Task: estimate the r2SCAN+rVV10 result for a substrate-free Hf<sub>0.5</sub>Zr<sub>0.5</sub>O<sub>2</sub> film 6 cation layers thick, cut parallel to the (010) plane of the monoclinic P21/c crystal (strained -1.5% along both in-plane axes, Hf and Zr on alternating atomic planes, nothing adsorbed) (remark: not checked against measurements; the k-mesh can miss a band edge).
Answer: ionization energy (IE) on the side with the higher vacuum energy 8.36 eV, ionisation potential referenced to the lower of the two faces' vacuum levels 8.34 eV, χ (face with higher E<sub>vac</sub>) 4.22 eV, electron affinity relative to the lower of the film's two vacuum levels 4.19 eV and computed energy gap (counting any surface states) 4.14 eV